Computed values

crystal	symmetry	system	method	remark	result
gas-phase dissociative ionization e⁻ + TiEtCl → TiEt⁺ (rearranged) + Cl + 2 e⁻	-	-	B2GP-PLYP-D3(BJ)//ωB97X-D3(BJ)	not checked against measurements	thermochemical reaction threshold ΔE(0 K) 11.00 eV
amorphous Ga-Zn oxide (Ga:Zn = 5:1)	-	O vacancy holding one H (charge 0; as H on metal; the missing O was bonded to 3 Ga; nearest metals Ga at 1.7 Å, Ga at 2.2 Å, Ga at 2.4 Å, Ga at 3.1 Å and Zn at 3.5 Å)	HSE06 on r2SCAN geometries	not checked against measurements; a learned potential made the glass; this form is never the stable one in HSE06	RMS field spread σ_B of the whole In, Ga and H EPR hyperfine pattern about its center of gravity 155.8 mT; root-mean-square width of the entire electron spin resonance spectrum arising from indium, gallium and hydrogen hyperfine interactions (neglecting the nucleus that broadens it most) 7.6 mT; spin-density participation ratio normalised to a cell of about 170 atoms 0.021
clean TiN(100) surface	-	bis(cyclopentadienyl)dihydridomolybdenum adsorbed on a full inhibitor layer of aniline (bound by aniline → C6H6N* + ½ H2; 4.5 per nm²), in-plane cell area 1.78 nm²	optB88-vdW//r2SCAN+rVV10	not checked against measurements; its electronic state is in doubt	E_ads of the molecule (negative = bound) -0.65 eV
hydrogenated amorphous silicon, with 10% H (modelled as H12Si108)	-	one NH3 molecule	r2SCAN+rVV10	not checked against measurements; a learned potential made the glass; for the intact gas, which may also react with the glass; in some cells the gas only turns or shifts at the saddle, or the barrier is only a lower bound for its path, or a lower path may be missing, or the top is approximate, as no saddle converged, or what the saddle joins is unconfirmed, or another electronic state may be lower	5-cell median of the bottleneck energy on the easiest permeation path through the glass, relative to the permeant in vacuum 2.62 eV; median ZPE-corrected permeation barrier over 5 cells, from the free gas to the highest point of the easiest path through the amorphous network 2.71 eV
clean C54-TiSi2(001) surface	-	bis(cyclopentadienyl)ruthenium adsorbed, cell footprint 1.57 nm², gas pressure set to 10 Pa	transition-state theory on optB88-vdW//r2SCAN+rVV10	not checked against measurements; includes a rearrangement of the surface; the adsorbed molecule has a nearly broken bond; the slab has a lower form	log10 of the equilibrium fractional coverage of the molecular (non-dissociated) precursor state at 250 °C, ignoring its reactions 0.0
CH2CO adsorbed on Ru(10-15)	-	-	detailed balance with unit sticking on r2SCAN+rVV10//rev-vdW-DF2	the same calculation in rev-vdW-DF2 missed its lab check on binding energies	log10 k_des(200 °C) in s⁻¹ -10.0; log10 k_des(300 °C) in s⁻¹ -5.1; log10 k_des(400 °C) in s⁻¹ -1.7
reaction SiH(CF3)(g) + e⁻ → SiH⁺(g) + CF3⁻(g) + e⁻	-	-	r2SCAN-D4//ωB97X-D3(BJ)	not checked against measurements	thermochemical reaction threshold ΔE(0 K) 9.48 eV
an extra Sc atom in amorphous SiO2	-	charge +3, Fermi level at mid-gap, mean over cells' lowest sites	r2SCAN+rVV10 on r2SCAN geometries	not checked against measurements; a learned potential made the glass	solution energy relative to bulk Sc 1.33 eV; solution energy referenced to the isolated Sc atom -2.87 eV
disilicon dinitride oxide	Cmc21, orthorhombic	B_Si–N_O pair, charge +2, atom: N with 1 N at 1.29 Å and 1 B at 1.48 Å, part of the defect	r2SCAN meta-GGA	the ground state's spin is unsure; the vacancy's electrons may be shared out unevenly	ground-state Bader charge of N -0.67 e
aqueous SiH3-H + HF reaction (Si-H cleavage)	-	3 additional explicit H₂O, etchant at 1 mol L⁻¹, associative reaction path	LC-ωPBE-D3(BJ)/SMD//B3LYP-D4	this method missed its lab check	activation free energy at 25 °C (largest rise from the reactants or any earlier minimum) 83.2 kJ mol⁻¹; log10 k (Eyring, per bond, k in s⁻¹, 25 °C, 1 M etchant) -1.8
Al(CH3CH(CH2)CH3)2Cp adsorbed on Al-terminated γ-TiAl(110)	-	-	r2SCAN+rVV10//rev-vdW-DF2	the same calculation in rev-vdW-DF2 missed its lab check on binding energies; some starts fell apart, so it may be short-lived; the slab's lower magnetic state isn't used	harmonic free energy of adsorption at 10 Pa and 200 °C 0.60 eV; harmonic free energy of adsorption at 10 Pa and 300 °C 0.91 eV; harmonic free energy of adsorption at 10 Pa and 400 °C 1.23 eV
ZnCl2 adsorbate on non-crystalline InGaZnO4 with an areal density of 6.9 OH groups per nm²	-	intact molecule, surface coverage 0.86 nm^-2	ωB97M-V//r2SCAN+rVV10	not checked against measurements; one small patch, and a learned potential made the glass; the surface is metastable, as it has a lower form; a bond of the surface opens	electronic adsorption energy ΔE_ads, exothermic negative -2.13 eV